[r2SCAN+U] MgFe2PdO6 [R3], (10-14) surface (remark: may be polar): surface energy = 1.55 J m-2
[r2SCAN meta-GGA] Lu1 O3 Sc1 [R3̄, no. 148]: ΔH_f = -3.81 eV/atom
[HSE06 hybrid DFT] F9 O1 P1 [R3, no. 146]: calculated minimum vertical gap between the valence and conduction bands = 2.97 eV
[DFT (PBEsol)] C1 N10 O6 Sc17 [C2/m, no. 12], wavelength: 555, thickness: 200: b* = -13, CIELAB chroma = 13, integrated solar absorptance A_sol of an optically flat surface = 52 %, light transmittance τ_v of a layer of thickness 200 nm under daylight illumination = 5 %, width of the energy window where the principal components of Re ε differ in sign = 0.00 eV, polarised reflectance contrast ΔR at 555 nm = 2 points
[the Bethe-Salpeter equation (on r2SCAN's bands)] H2 O4 P1 Tl1 [P1̄, no. 2]: BSE binding energy of the lowest singlet exciton = 0.888 eV, exciton singlet–triplet splitting = 540.2 meV, polarization-maximized oscillator strength of the lowest bright excitonic transition = 7.5 per nm³, total oscillator strength of the first bright excitonic transition = 2.49 per nm³, E(first non-dark singlet) − E(S_1) = 215 meV, energy of the first bright exciton relative to the lowest singlet exciton = 215 meV
[r2SCAN+rVV10] 2H-TaTe₂ [P6₃/mmc, no. 194]: transport spin polarization (negative if minority spins dominate) = 0.00 %, root mean square Fermi velocity = 1.29 10⁵ m/s, lowest Drude plasma frequency in any crystal direction = 0.32 eV, ρλ product = 686.0 10⁻¹⁶ Ω m², resistivity times electron mean free path along the axis where the product is smallest = 624.3 10⁻¹⁶ Ω m², ρλ figure of merit along the least favorable axis = 855.0 10⁻¹⁶ Ω m²
[r2SCAN+rVV10] As3 Cu1 Li1 P1 [P2₁, no. 4]: bulk modulus = 62 GPa
[HSE06 hybrid DFT] brookite TiO₂: highest zone-centre vibrational wavenumber from HSE06, excluding the LO shift = 881 cm^-1, IR intensity of the strongest mode (HSE06) = 1382 km/mol per formula unit, summed intensity of all IR-active modes per unit volume with the HSE06 hybrid functional = 201.79 km/mol per Å³, relative contribution of the most intense peak to the total infrared intensity at the HSE06 level = 22 % [measured: TiO2 (rutile, P42/mnm): highest zone-centre phonon 826 cm⁻¹ (Raman-active B2g mode)]
[r2SCAN meta-GGA] Co1 Te2 [Pnma, no. 62]: net magnetization = 0.00 μB/atom
[r2SCAN meta-GGA] H4 N1 O3 W1 [P4̄m2, no. 115]: energy width ΔE of the transparent range above the lowest plasmon resonance = 1.54 eV, width of the energy window where the principal components of Re ε differ in sign = 0.00 eV, CIELAB chroma = 110, L* colour parameter = 80, red–green coordinate a* = 17, b* = 108
[r2SCAN+U] B2 Ge1 Ni1 O6 [R3̄, no. 148], temperature: 300 (remark: without scattering by spins): largest principal value of the r2SCAN+U BTE lattice thermal conductivity tensor at 300 K = 23.25 W m⁻¹ K⁻¹, average κ_L at 300 K without isotope scattering (r2SCAN+U, phonon BTE) = 21.96 W m⁻¹ K⁻¹, r2SCAN+U phonon thermal conductivity in the a direction at 300 K from Boltzmann transport theory = 23.25 W m⁻¹ K⁻¹, r2SCAN+U phonon thermal conductivity in the b direction at 300 K from the Boltzmann transport equation = 23.25 W m⁻¹ K⁻¹, κ_L along c at 300 K (r2SCAN+U, phonon BTE) = 17.09 W m⁻¹ K⁻¹
[DFT (PBEsol)] Ba1 Be4 Mg1 [P6/mmm, no. 191], (101̄3) surface plane: surface energy = 0.89 J m-2